compound & symmetry & system & functional & result \\
\hline
orthorhombic ordered Mg$_{0.8}$Zn$_{0.2}$O & #71 & - & PBEsol & formation energy per atom -2.5 eV atom⁻¹ \\
orthorhombic TiPtSi$_2$(010) slab & #31 & 11.2 Å film & revPBE & average DOS within approximately ±0.2 eV of the Fermi level 0.742 states/eV per atom \\
trigonal W$_2$Ta(10$\bar{1}$0) slab & #164 & 3.9 Å film & PBE & calculated VBM–CBM gap 0.0 eV \\
orthorhombic lanthanum lutetium oxide(001) slab & #62 & 8.7 Å film & PBEsol & IP 5.2 eV \\